Calculated properties

Q: What does PBEsol+D3(BJ) give for neutral Rbᵢ in Cl₂Rb in I4/mmm, No. 139 (30-atom simulation cell) (remark: doubtful)?
A: The total magnetization of the cell is 0.370 Bohr magnetons and the largest local magnetic moment (spin contribution) is 0.049 Bohr magnetons.

Q: What does r²SCAN give for P(C) in beta-C₂CdO₄ (on 1 of 8 sublattice sites)?
A: The total magnetization of the cell is 1 Bohr magnetons and the largest local magnetic moment (spin contribution) is 0.179 Bohr magnetons.